r²SCAN, from the Fermi surface gives Ir2Si (Pnma, #62) a mean plasma frequency of 3.18 eV.
r²SCAN, from the Fermi surface gives Ni6WV (Pmm2, #25) a mean plasma frequency of 2.99 eV.
r²SCAN, from the Fermi surface predicts that TaTiN2 (R-3m, #166) has a mean plasma frequency of 8.95 eV.
r²SCAN, from the Fermi surface predicts that Sc2AlSi (Amm2) has a mean plasma frequency of 3.36 eV.